Simulation summary

formula, system, method, remark, E_seg vs. substitutional solute in bulk WSi2 (E_seg < 0: segregation favored) [eV]
Ni_Si at the (114)[1-10] symmetric tilt grain boundary in C11b WSi2, "substitutional at the most open Si site, one solute per 0.82 nm²", DFT-r2SCAN, not checked against measurements, -0.83